Calculated properties

## CsCl-type RuAl bicrystal with Ti-for-Ru substitution at its Σ5 (210)[001] symmetric tilt boundary, solute coverage of 0.84 nm⁻²
DFT (r2SCAN) results
shortest Ti-Ru distance: 2.47 Å
shortest Ti-Al distance: 2.60 Å
expansion normal to the boundary, relative to the clean one: -0.01 Å